Compound	Symmetry	System	Theory	Remark	Result
YSn3 (001) surface	Amm2	-	RPBE	-	nitrogen adsorption energy calculated with the RPBE functional -0.04 eV
ScTaMn2Ni8 (100) surface	P-4m2	-	RPBE	-	nitrogen adsorption energy calculated with the RPBE functional -0.95 eV
Sc2CO	R-3m	(10-14) surface	RPBE	-	nitrogen adsorption energy calculated with the RPBE functional -0.20 eV
Ru5Rh7 (0001) surface	R-3m	-	RPBE	-	nitrogen adsorption energy calculated with the RPBE functional -0.30 eV; oxygen adsorption energy calculated with the RPBE functional 0.36 eV; RPBE adsorption energy of N relative to that of O -0.66 eV
Ba3CuAg (20-1) surface	C2/m	-	RPBE	-	nitrogen adsorption energy calculated with the RPBE functional -0.36 eV
Mn2Ru3Sn (0001) surface	P-3m1	-	RPBE	-	nitrogen adsorption energy calculated with the RPBE functional -0.84 eV; oxygen adsorption energy calculated with the RPBE functional -0.40 eV; RPBE adsorption energy of N relative to that of O -0.44 eV
TiSn2 (11-21) surface	P6_222	-	RPBE	-	nitrogen adsorption energy calculated with the RPBE functional -1.15 eV
Nd2Ni2In	I41/amd	(001) surface	RPBE	-	nitrogen adsorption energy calculated with the RPBE functional -0.68 eV
ScMn31Si8B12 (001) surface	Pm	-	RPBE	-	nitrogen adsorption energy calculated with the RPBE functional -1.49 eV
Zr4Ge3Si	Pmm2	(001) surface	RPBE	-	nitrogen adsorption energy calculated with the RPBE functional 0.27 eV
NiRh3 (010) surface	Pmmn	-	RPBE	-	nitrogen adsorption energy calculated with the RPBE functional -0.36 eV; oxygen adsorption energy calculated with the RPBE functional 0.50 eV; RPBE adsorption energy of N relative to that of O -0.86 eV
Sc3Co4Sn (11-20) surface	R-3m	-	RPBE	-	nitrogen adsorption energy calculated with the RPBE functional -2.13 eV
BaCuGa	P213	(110) surface	RPBE	-	nitrogen adsorption energy calculated with the RPBE functional -0.06 eV; N2 adsorption energy (RPBE) -0.09 eV; difference in adsorption energy (N minus N2) calculated with the RPBE functional 0.03 eV
MoOsIr2 (001) surface	P2/m	-	RPBE	-	nitrogen adsorption energy calculated with the RPBE functional -0.46 eV; oxygen adsorption energy calculated with the RPBE functional 0.07 eV; RPBE adsorption energy of N relative to that of O -0.53 eV
vanadium arsenide (VAs)	P6_3/mmc	(010) surface plane	RPBE	-	nitrogen adsorption energy calculated with the RPBE functional -0.10 eV
α-cobalt (0001) surface	P6_3/mmc	slab: large	RPBE	-	nitrogen adsorption energy calculated with the RPBE functional -0.10 eV; NH adsorption energy (RPBE) 0.18 eV; difference in adsorption energy (N minus NH) calculated with the RPBE functional -0.28 eV
NdRu2Si (010) surface	Cmcm	-	RPBE	-	nitrogen adsorption energy calculated with the RPBE functional -0.97 eV
Mn2Co5Ir13	Cm	(001) surface	RPBE	-	nitrogen adsorption energy calculated with the RPBE functional -0.32 eV; oxygen adsorption energy calculated with the RPBE functional 0.60 eV; RPBE adsorption energy of N relative to that of O -0.92 eV
Ac5OsS4	I4/m	(001) surface	RPBE	-	nitrogen adsorption energy calculated with the RPBE functional -0.87 eV
CoNb2O3 (100) surface	P4/mmm	-	RPBE	-	nitrogen adsorption energy calculated with the RPBE functional -1.07 eV
ScTiCo2Si2 (101) surface	P2_1/m	-	RPBE	-	nitrogen adsorption energy calculated with the RPBE functional -0.94 eV
BaCaZn (001) surface	P4/nmm	slab: large	RPBE	-	nitrogen adsorption energy calculated with the RPBE functional -0.83 eV
HfCo3B2	P6/mmm	(10-10) surface	RPBE	-	nitrogen adsorption energy calculated with the RPBE functional -1.46 eV
GaAl2Ge2As3 (11-20) surface	R3m	-	RPBE	-	nitrogen adsorption energy calculated with the RPBE functional 0.79 eV
ScZr4N5	I4/m	-	RPBE	-	nitrogen adsorption energy calculated with the RPBE functional 0.89 eV
A15 Mo3Os	Pm-3n	(100) surface, slab: large	RPBE	-	nitrogen adsorption energy calculated with the RPBE functional -1.70 eV; oxygen adsorption energy calculated with the RPBE functional -1.34 eV; RPBE adsorption energy of N relative to that of O -0.36 eV
Yb2MgMnCo4Ni (101) surface	Imma	-	RPBE	-	nitrogen adsorption energy calculated with the RPBE functional -0.91 eV
Ca6NiGe5 (001) surface	P2_1/m	-	RPBE	relaxed again to a volume 9% larger than its try's	nitrogen adsorption energy calculated with the RPBE functional -0.14 eV
Ba2CaZn2 (001) surface	I4/mmm	-	RPBE	-	nitrogen adsorption energy calculated with the RPBE functional -0.34 eV
LaNi2Zn3 (101) surface	Pnma	-	RPBE	-	nitrogen adsorption energy calculated with the RPBE functional -0.22 eV
TiNiZn2	F-43m	(110) surface	RPBE	-	nitrogen adsorption energy calculated with the RPBE functional -1.90 eV
full-Heusler Rh2MnSn (110) surface	-	-	RPBE	-	nitrogen adsorption energy calculated with the RPBE functional 0.31 eV; oxygen adsorption energy calculated with the RPBE functional 0.54 eV; RPBE adsorption energy of N relative to that of O -0.23 eV